Simulation summary

HSE06 gives interstitial oxygen near the 4H-SiC(11-20)/SiO2 interface (1.7 Å into the 4H-SiC from interface 2, bonded to 3 Si at charge +2, bonded to 1 C + 1 Si at charge -2) (remark: one site in one model; the defect moves or rebonds away from this site; this method missed its lab check) an isotropic C-13 hyperfine parameter of the atom with the largest spin population, charge +1 of 86.1 MHz.